DFT results

r²SCAN predicts that Ca₂PtIn₆ intermetallic in P3̄m1 has a states at the Fermi level of 0.43 per eV per atom.